Simulation summary

| Compound | Space group | Case | Method | D(E) averaged from about 0.4 eV below to about 0.4 eV above E<sub>F</sub> [states/eV per atom] |
|---|---|---|---|---|
| Hf<sub>2</sub>Zr<sub>6</sub>SiCN<sub>4</sub> | C2 | - | mBEEF | 0.504 |
| Ba<sub>4</sub>SrInGa<sub>5</sub> | P-6m2 | Al substitutional on Ga (Al<sub>Ga</sub>) (3-fold site), 1 in 20 | DFT-PBEsol | 0.596 |
| Li<sub>2</sub>PdSb | F-43m | neutral Pd-on-Li antisite defect (Pd<sub>Li</sub>) (next to 4 Li and 4 Pd), 32-atom cell | DFT-PBEsol | 0.325 |
| Ni<sub>3</sub>In<sub>2</sub>Se<sub>2</sub> | R-3m | Al substitutional on Ni (Al<sub>Ni</sub>), 1 in 12 | r²SCAN+rVV10 | 0.422 |